First-principles data

We ran MACE-MPA-0 (machine-learned potential) on rhombohedral Pb3Cd2Se5 (R-3m) (remark: without LO-TO splitting) and found that its top zone-centre optical mode is 156 cm-1. When cubic Fr2KAlCl6 (Fm-3m) is calculated with GGA-PBEsol (remark: without LO-TO splitting), the top zone-centre optical mode is 342 cm-1. We ran GGA-PBEsol on Li2HgSiSSe3 (Cm) (remark: without LO-TO splitting) and found that its top zone-centre optical mode is 491 cm-1. We ran HSE on Hf2ZnAl (Pmmm) (remark: without LO-TO splitting) and found that its top zone-centre optical mode is 280 cm-1.